Computed values

## Ni2ZrO4 (P1, #1)
r2SCAN+U results
formation energy per atom: -2.25 eV/atom